4H-SiC (space group P63mc), Zr on Si's site, 4H polytype, quasi-cubic (k) Si site, neutral
functional: r2SCAN + T-matrix
remark: not checked against measurements
lowest resonant phonon-scattering frequency, sharp or broad, from the scattering phase shifts: 4.2 THz